Calculated properties

| formula | case | functional | remark | intensity-weighted centroid of the harmonic frequencies [cm⁻¹] | ω<sub>harm</sub> (D in place of H) [cm⁻¹] |
|---|---|---|---|---|---|
| silicon (001) (clean, 2x1 reconstruction) | band of the bend of SiH bonded to three Si (2 modes per cell) at the reacting site after the step BH3(g) → BH2* + H* (at neighbouring atoms of two dimers in one row (bare Si and bare Ge)), cell covering 2.4 square nanometres | r²SCAN+rVV10 | the product may have lower forms | 631 | 461 |
| SiO<sub>2</sub> (amorphous, surface OH: 4.1 nm⁻²) | band of the Si-O stretch of OH bonded to Si (mixed with the motion of the slab's own bonds; symmetric Si-O stretch of OH bonded to Si; 4 modes per cell) at the reacting site before the step O-H* + HfCl4 → O-HfCl3* + HCl, cell covering 1.5 square nanometres | r²SCAN+rVV10 | such values missed their lab check in r2SCAN+rVV10; one small patch, and a learned potential made the glass | 958 | 944 |